Computed values

formula & system & method & remark & result \\
\hline
Si–O bond cleavage in Si(OSiH$_3$)$_2$(NH$_2$)-OSiH$_3$ (silicon oxynitride cluster model) via acid hydrolysis with H$_3$O⁺ in water & 3 extra explicit H2O, [etchant] = 1 M, associative pathway & PBE0-D3(BJ)/SMD//B3LYP-D4 & this method missed its lab check & ΔG‡(25 °C, largest rise from reactants or any earlier minimum) 31.0 kJ/mol; log10 of the pseudo-first-order Eyring rate constant per bond in s⁻¹ at 25 °C and 1 mol/L etchant 7.4 \\
amorphous multicomponent oxide with In, Ga and Zn cations in a mole ratio of 1:1:2 & Ga atom (neighbours O at 1.85, 1.86 and 1.88 Å; H at 1.70 Å; nearest metal Ga at 3.14 Å; 1.7 Å from the defect) at an O vacancy holding one H (charge +1; as H on metal; the missing O was bonded to 2 Ga and 1 Zn; nearest metals Ga at 1.8 Å, Ga at 2.1 Å, Ga at 3.2 Å, Zn at 3.4 Å and Zn at 3.4 Å) & r2SCAN ΔSCF & not checked against measurements; a learned potential made the glass; includes a lasting rearrangement of the glass; without the cell's charged background, about 0.2 eV higher per unit of positive charge & core-electron binding energy shift ΔCEBE of Ga 2p from the Ga mean in the defect-free film 0.60 eV \\
cleavage of hydrogen from surface-bound CH$_3$OH, with CH$_3$O and H both staying adsorbed, on Mo$_5$Si$_3$(110) terminated by silicon & - & harmonic transition-state theory on r2SCAN+rVV10//rev-vdW-DF2 & the same calculation in rev-vdW-DF2 missed its lab check on barriers & lg(k$_{fwd}$/s⁻¹) at 200 °C 9.1; lg(k$_{fwd}$/s⁻¹) at 300 °C 9.7; lg(k$_{fwd}$/s⁻¹) at 400 °C 10.2; lg(k$_{rev}$/s⁻¹) at 300 °C, site-normalised, unit coverages -1.1; base-10 logarithm of the reactive sticking coefficient at 300 °C -0.8 \\
surface V_Al on NiAl(111) (CsCl prototype, Al termination) & unreconstructed, termination with the lowest surface energy & r2SCAN + transition-state theory with r2SCAN vibrations & this method missed its lab check on pure metals' adatoms; this ideal face wouldn't be stable in equilibrium & log10 D of the defect itself, not weighted by its concentration, in cm²/s at 300 °C -11.3; log10 surface mass diffusivity δD [cm³/s], stoichiometric crystal, 100 °C -32.0; log10 surface mass diffusivity δD [cm³/s], stoichiometric crystal, 300 °C -24.1; log10 surface mass diffusivity δD [cm³/s], stoichiometric crystal, 400 °C -21.9 \\
TiN(111) with a complete O monolayer at the would-be N positions and 1/3 ML of H bound to O & S atom (in CH3O3S, which has no bond to the surface; bonded to 3 O and C; accepting an H bond from O) of reacted MeSO3H (split into CH3O3S (with no bond to the surface) and H (on O)), adsorption density 1.08 nm⁻² & r2SCAN on r2SCAN+rVV10 geometries & an idealized termination; other products may be lower & ground-state Bader charge of S 3.22 e \\
the gas-phase ion-pair formation e⁻ + ZrCl3(SMe) → ZrCl2(SMe)⁺ + Cl⁻ + e⁻ & - & CCSD(T)//ωB97X-D3(BJ) & not checked against measurements & thermochemical reaction threshold ΔE(0 K) 8.71 eV \\
CH$_3$O on Al-terminated θ-CuAl$_2$(001) & - & optB88-vdW//rev-vdW-DF2 & the same calculation in rev-vdW-DF2 missed its lab check & E$_{form}$ (ref. CH$_4$(g), H$_2$O(g), H$_2$(g)) -0.58 eV \\
an O vacancy with added H and F near the interface of amorphous SiO2 on amorphous InGaZnO4 (model 2) & 0.5 Å into the amorphous InGaZnO4 from interface 1 & hybrid DFT (HSE06) & one site in one model; includes a wider rearrangement of the stack; a lower structure may be missing; not checked against measurements & binding energy (positive if bound) relative to a free H atom and a free F atom (charge +2 before and after) 8.43 eV; binding energy (positive if bound) relative to a free H atom and a free F atom (Fermi level at the VBM of amorphous InGaZnO4) 8.43 eV; binding energy (positive if bound) relative to a free H atom and a free F atom (Fermi level at mid-gap of amorphous InGaZnO4) 8.43 eV; binding energy (positive if bound) relative to a free H atom and a free F atom (Fermi level at the CBM of amorphous InGaZnO4) 8.43 eV \\